Computed values

Cu3Pt [C2/m] was studied in GGA-PBEsol, where its a equals 8.544 Å, its unit-cell edge length b equals 2.706 Å, its length of lattice vector c equals 4.385 Å, its D_calc equals 12.95 g/cm3, its average nearest-neighbor distance equals 2.542 Å and its lattice angle β of the conventional cell equals 102.6 °.